DFT results

Formula	Theory	Remark	E(substitutional Nb) − E(most stable Nb state there) [eV]	Energy difference between the substitutional Nb–vacancy pair on Ir sites and the most stable state of Nb there [eV]
niobium diffusion along the Σ11 (113)[1-10] symmetric tilt grain boundary in face-centered cubic iridium	r²SCAN	this method missed its lab check	0.00	1.23